First-principles data

Task: estimate the SevenNet-l3i5+D3(BJ) (machine-learned potential) result for Cd5Mg2Se2Te5 (R3m).
Answer: modulus of rigidity (Hill average) 11.60 GPa, Young's modulus (Voigt–Reuss–Hill average) 31.76 GPa, second-order elastic constant C11 60.46 GPa, second-order elastic constant C12 33.84 GPa, second-order elastic constant C13 28.13 GPa and second-order elastic constant C33 62.61 GPa

Q: What does PET-OMat-S+D3(BJ) (machine-learned potential) give for Mg2In2Se3Te2 (P-3m1)?
A: The modulus of rigidity (Hill average) is 18.25 GPa, the Young's modulus (Voigt–Reuss–Hill average) is 46.86 GPa, the second-order elastic constant C11 is 65.53 GPa, the second-order elastic constant C12 is 31.43 GPa, the second-order elastic constant C13 is 18.35 GPa and the second-order elastic constant C33 is 60.20 GPa.

Task: estimate the PET-OMat-S (machine-learned potential) result for Ta3P4 (Immm).
Answer: modulus of rigidity (Hill average) 96.01 GPa, Young's modulus (Voigt–Reuss–Hill average) 243.1 GPa, νH 0.266, longitudinal sound velocity vl (polycrystalline) 5.444 km s⁻¹, polycrystalline transverse sound velocity 3.074 km s⁻¹ and Debye temperature ΘD from the average sound velocity 407.7 K

Q: What does MACE-MPA-0 (machine-learned potential) give for Ti4CoPd (P4/mmm)?
A: The modulus of rigidity (Hill average) is 46.15 GPa, the Young's modulus (Voigt–Reuss–Hill average) is 126.2 GPa, the second-order elastic constant C11 is 242.3 GPa, the second-order elastic constant C12 is 106.8 GPa, the second-order elastic constant C13 is 140.8 GPa and the second-order elastic constant C33 is 172.4 GPa.

Q: What does MACE-MPA-0 (machine-learned potential) give for LuTaN2O (P4mm) (at 10 GPa)?
A: The modulus of rigidity (Hill average) is 31.24 GPa, the Young's modulus (Voigt–Reuss–Hill average) is 87.42 GPa, the second-order elastic constant C11 is 265.3 GPa, the second-order elastic constant C12 is 97.94 GPa, the second-order elastic constant C13 is 114.7 GPa and the second-order elastic constant C33 is 154.3 GPa.

Task: estimate the PET-OMat-S (machine-learned potential) result for Al3Sc2In2N7 (I4/mmm).
Answer: modulus of rigidity (Hill average) 125.4 GPa, Young's modulus (Voigt–Reuss–Hill average) 306.9 GPa, second-order elastic constant C11 393.4 GPa, second-order elastic constant C12 42.68 GPa, second-order elastic constant C13 123.5 GPa and second-order elastic constant C33 297.4 GPa

Task: estimate the PET-MAD-S 1.6 (machine-learned potential) result for In3S4 (Cmmm) (on the lattice of Sc3S4).
Answer: modulus of rigidity (Hill average) 47.53 GPa, Young's modulus (Voigt–Reuss–Hill average) 122.2 GPa, νH 0.286, longitudinal sound velocity vl (polycrystalline) 5.331 km s⁻¹, polycrystalline transverse sound velocity 2.918 km s⁻¹ and Debye temperature ΘD from the average sound velocity 356.3 K

Q: What does optB88-vdW give for BaHOBr (P63mc) (on the lattice of SrHOBr)?
A: The modulus of rigidity (Hill average) is 8.99 GPa, the Young's modulus (Voigt–Reuss–Hill average) is 25.65 GPa, the second-order elastic constant C11 is 67.23 GPa, the second-order elastic constant C12 is 59.89 GPa and the second-order elastic constant C13 is 42.03 GPa.